Computed values

## MgCu2SiOTe3 (Cm)
MACE-MPA-0 (machine-learned potential) results
lowest optical phonon frequency at Γ (imaginary shown as negative): 37.13 cm^-1

## intermetallic IrCo (Fddd)
PET-OMat-S (machine-learned potential) results
V/N: 13 A^3/atom

## magnesium titanium oxide MgTiO3 (R32), at the lattice parameters of MgHfO3
HSE06 results
calculated band gap Eg: 3.0 eV
lab value: unstrained MgTiO3 (geikielite, R-3): band gap = 3.7 eV

## CsIO6Ti (P312)
QSGW results
calculated band gap Eg: 5.7 eV

## CsKBr2 (R-3m)
r²SCAN results
hole effective mass (harmonic mean over directions): 1.628 m_e

## tungsten vanadium silicide WV2Si6 (C222)
mBEEF results
ΔHf: -0.3 eV atom⁻¹

## gold antimonide Au2Sb (Fm-3m)
PBEsol results
density of states within about 0.2 eV of the Fermi energy: 0.338 states/eV per atom
⟨vF⟩: 8.630 10⁵ m/s

## β1-AlCu3, [111] axis strained by +1.5%, remaining dimensions unchanged
HSE06 results
lowest optical phonon frequency at Γ (imaginary shown as negative): 142.2 cm^-1